First-principles data

- scheelite-type yttrium orthovanadate: HSE06 hybrid DFT calculated Eg 4.5 eV; vs experimental value: YVO4 (I41/amd): optical gap 4.0 eV (absorption edge, approximate)
- SbTe2 (C2/m): LAK mean density of states in a window of roughly ±0.2 eV centred on EF 0.424 states/eV per atom
- Ti2Sn3S4Se6 (P3m1): r2SCAN+D3(BJ) ΔHf -0.8 eV atom⁻¹
- TiAg intermetallic (Pmma): PET-OMat-S (machine-learned potential) min. optical phonon freq. at Γ (imag. as negative) 89.60 cm⁻¹